When wurtzite-derived TiZnN<sub>2</sub> is calculated with HSE06, the computed electronic band gap is 3.54 eV.

When Pd<sub>3</sub>Co<sub>3</sub>GeSi<sub>2</sub> (P-62m) is calculated with r2SCAN, the computed electronic band gap is 0.00 eV.

When NaScGeS4 (Pnma) is calculated with r2SCAN+rVV10, the computed electronic band gap is 1.97 eV.

When Ba<sub>3</sub>O<sub>4</sub> (C2/m) is calculated with r2SCAN, the computed electronic band gap is 2.75 eV.